First-principles data

## PbPdLa in P-6m2, No. 187
PBEsol results
lowest optical-branch frequency at the BZ center (negative for an imaginary mode): 65.01 1/cm